CaAgBiF6 in P4_2nm by r2SCAN => field gradient Vzz (Ag) 6.15 ×10²¹ V/m², field gradient's asymmetry (Ag) 0.87, field gradient Vzz (Ca) 1.88 ×10²¹ V/m², field gradient's asymmetry (Ca) 0.87, quadrupole coupling size (Ca) 1.85 MHz, highest NQR line (Ca) 0.365 MHz
TiW3(PO4)6 in P1 by r²SCAN+U => net moment 0.00 μB/atom
Sr$_6$SbP$_3$ in P2$_1$/m by r²SCAN+rVV10 => field gradient Vzz (Sb) -4.43 ×10²¹ V/m², field gradient's asymmetry (Sb) 0.81, quadrupole coupling size (Sb) 58.1 MHz, highest NQR line (Sb) 15.9 MHz
Sr$_2$YAu$_2$ in P4/mbm by r2SCAN => nearest neighbours (Y–Au) 3.10 Å, nearest neighbours (Sr–Au) 3.23 Å
VRh$_2$Pt in Amm2 by r2SCAN => resistivity times mean free path along worst axis 13.1 ×10⁻¹⁶ Ω m²
W3BC in Cmcm by r2SCAN => elastic constant (C44) 122 GPa, elastic constant (C55) 188 GPa, elastic constant (C66) 230 GPa
CaIrGaSn in Cmc21 by r2SCAN => unscreened plasma energy of free electrons 4.49 eV, least unscreened plasma energy over polarisations 3.32 eV, lowest plasmon 14.21 eV, plasmonic quality −ε1/ε2 at 633 nm 0.22, sunlight absorbed by an opaque piece 44 %, daylight through a 10 nm film 36 %
Ru$_{12}$Zn$_2$P$_7$ in P$\bar{6}$ by r2SCAN => electrons per atom (filled shells, Ru 4d) 7.3, band centre from the Fermi level (filled shells, Ru 4d) -2.95 eV, electrons per atom (filled shells, Zn 3d) 10, band centre from the Fermi level (filled shells, Zn 3d) -7.38 eV, electrons per atom (filled shells, P 3p) 3.3, band centre from the Fermi level (filled shells, P 3p) -5.58 eV
Ag$_2$CdSnSe$_2$S$_2$ in C2 by r²SCAN+rVV10 shifted to the HSE06 gap => refractive index at long wavelengths 2.69, electronic permittivity 7.23, refractive index at 589 nm 2.81, birefringence at long wavelengths 0.098, birefringence at 589 nm 0.267, onset of direct absorption at 1 per μm 1.05 eV
La$_5$W$_2$O$_{12}$ in C2/m by r²SCAN+U => magnetisation 0.040 T
BaHfBr$_6$ in C2/m by HSE06 => calculated least direct gap 4.19 eV, calculated band gap with spin-orbit coupling 3.87 eV, calculated least direct gap with spin-orbit coupling 4.13 eV
LaRhGeN in P4/nmm by r2SCAN => reflectance (450 nm) 36 %, reflectance (550 nm) 31 %, reflectance (633 nm) 28 %, reflectance (650 nm) 28 %
Fe4NiPt5 in P4/mmm by r2SCAN => resistivity times mean free path along worst axis 16.5 ×10⁻¹⁶ Ω m², spin polarisation of current 47 %
Ca$_2$AgAu$_4$Ga$_3$ in P$\bar{4}$m2 by r2SCAN => mean Bader charge (Ca) 1.48 e, mean Bader charge (Ag) -0.10 e, mean Bader charge (Au) -0.98 e, mean Bader charge (Ga) 0.35 e
ZnIn$_2$Ga$_6$ in P2/m by r2SCAN => resistivity times mean free path along worst axis 10.5 ×10⁻¹⁶ Ω m²
Nb$_2$Se$_3$S in P$\bar{6}$m2 by r²SCAN+rVV10 => nearest neighbours (Nb–S) 2.51 Å, nearest neighbours (Nb–Se) 2.60 Å